{"formula": "interstitial Na in amorphous Ta50N32O18", "case": "starting positions at the largest voids, after relaxation, mean over sites", "xc": "r²SCAN", "remark": "a learned potential made the glass", "Bader effective charge of Na at its stable site, positive for electron loss [e]": 0.87, "volume enclosed by the zero-flux surfaces around Na at its equilibrium site [Å^3]": 8.0, "magnetic moment of Na at rest [Bohr magnetons]": 0.0, "equilibrium distance between Na and the closest atom [angstrom]": 2.21}
{"formula": "interstitial Na in amorphous La2O3", "case": "charge q = +1, average of all cells", "xc": "r²SCAN", "remark": "a learned potential made the glass", "Na Bader charge, transition-state configuration of migration [e]": 0.85, "total spin magnetic moment at the top of the migration barrier [Bohr magnetons]": 0, "Na nearest-neighbor distance at the top of the migration barrier [angstrom]": 2.12, "E_strain of the glass (transition state of migration) [eV]": 1.55}
{"formula": "ZrN", "sg": "Fm-3m", "case": "migration of the Na interstitial", "xc": "r²SCAN", "Bader charge on Na at the saddle point [e]": 0.73, "m_Na at the TS [Bohr magnetons]": 0.0, "relaxation volume at the saddle point [Å^3]": 19.0, "shortest Na-N interatomic distance at the saddle point [angstrom]": 1.96, "shortest Na-Zr interatomic distance at the saddle point [angstrom]": 2.18}
{"formula": "interstitial Na in amorphous InGaZnO4", "case": "charge q = +1, average of all cells", "xc": "r²SCAN", "remark": "a learned potential made the glass", "Na Bader charge, initial configuration of migration [e]": 0.88, "total magnetic moment in the initial state of migration [Bohr magnetons]": 0, "closest-atom distance from Na at the starting site for migration [angstrom]": 2.24, "initial-state strain energy of the glass matrix for migration [eV]": 0.89}
{"formula": "one Na atom on free-standing monolayer 1T-TiS2 with one S vacancy in the upper face", "case": "where it lands from above", "xc": "r2SCAN+rVV10", "Bader charge of Na [e]": 0.90, "μ_Na (Hirshfeld) [Bohr magnetons]": 0.00, "total magnetic moment [Bohr magnetons]": 3, "d_min(Na–S) [angstrom]": 2.70}
{"formula": "one Na atom on a free-standing trigonal-prismatic (1H) MoTe2 monolayer missing one Te atom from its upper face", "case": "where the adatom comes to rest after approaching the upper face", "xc": "r2SCAN+rVV10", "Bader charge of Na [e]": 0.85, "μ_Na (Hirshfeld) [Bohr magnetons]": 0.01, "total magnetic moment [Bohr magnetons]": 1, "d_min(Na–Mo) [angstrom]": 3.30}
{"formula": "BN", "sg": "F-43m", "case": "sodium interstitial at an intrinsic-type stacking fault with (111) fault plane, charge state +1", "xc": "r²SCAN", "Bader charge on Na at the most stable fault site [e]": 0.76, "nearest-neighbour distance of Na at the lowest-energy site in the fault [angstrom]": 1.826, "net atomic charge of Na from Bader analysis, far from the fault [e]": 0.75, "nearest-neighbor distance of Na far from the fault [angstrom]": 1.785}
{"formula": "interstitial Na in amorphous Ta4N5", "case": "starting positions at the largest voids, after relaxation, mean over sites", "xc": "r²SCAN", "remark": "a learned potential made the glass", "q_Bader(Na) at the lowest-barrier saddle point [e]": 0.80, "V_B(Na) at the TS of the lowest-E_a hop [Å^3]": 6.8, "local magnetic moment of Na at the transition state of the lowest-barrier jump [Bohr magnetons]": 0.0, "distance between Na and the closest neighboring atom at the saddle point of the lowest-barrier jump [angstrom]": 2.08}
{"formula": "Ru", "sg": "P6_3/mmc", "case": "Na_Ru center", "xc": "r²SCAN", "Bader charge on Na [e]": 0.73, "Na site moment, m(Na) [Bohr magnetons]": 0.0, "trace of the relaxation volume tensor [Å^3]": 3.0, "d_min(Na-Ru) [angstrom]": 2.70}
{"formula": "one Na atom on free-standing monolayer 1T-ZrS2 with two S vacancies, one in each face and as close as they can be", "case": "where it lands", "xc": "r2SCAN+rVV10", "Bader charge of Na [e]": 0.91, "d_min(Na–S) [angstrom]": 2.80, "d_min(Na–Zr) [angstrom]": 3.34}
{"formula": "W", "sg": "Im-3m", "case": "vacancy-mediated Na diffusion, replacing tungsten, with a tungsten-site vacancy as its partner", "xc": "r²SCAN", "net atomic charge of Na from Bader analysis, lowest-energy state [e]": 0.72, "magnetic moment of the sodium atom in the minimum-energy configuration [Bohr magnetons]": 0.0, "relaxation volume Ω_rel of the lowest-energy state [Å^3]": -3.4, "nearest sodium-tungsten separation in the lowest-energy state [angstrom]": 2.73}
{"formula": "extra sodium atom in phosphosilicate glass with a 1:8 P-to-Si ratio", "case": "total cell charge +1, mean over cells of the lowest-energy site", "xc": "r²SCAN", "remark": "the glass is a bond-switching model", "Bader charge of Na [e]": 0.92, "total magnetic moment [Bohr magnetons]": 0}
{"formula": "Na single atom + V_S(top) + V_S(bottom), same column, in free-standing 1H-NbS2 monolayer", "case": "at its landing site", "xc": "rev-vdW-DF2", "Bader charge of Na [e]": 0.88, "μ_Na (Hirshfeld) [Bohr magnetons]": 0.00, "total magnetic moment [Bohr magnetons]": 0, "d_min(Na–S) [angstrom]": 2.84, "d_min(Na–Nb) [angstrom]": 3.50}